DFT results

According to PBEsol, Ti impurity at the Σ7 (321)[-111] symmetric tilt grain boundary of face-centered cubic Cu (one solute atom per 0.96 nm²) (remark: the same calculation in r2SCAN missed its lab check) has a min E_seg vs. substitutional solute in bulk Cu (E_seg < 0: segregation favored) of -0.58 eV.